Computed values

## fergusonite YTaO4 (space group C2/c), Sn_Ta center, substituted fraction x = 1/4
LDA results
net spin magnetisation per cell: 1 μB
maximum local spin moment: 0.192 μB

## wurtzite-derived BeSiN2
M06 results
calculated largest energy gap near the Fermi level: 7.760 eV
calculated highest occupied to lowest unoccupied eigenvalue gap: 7.760 eV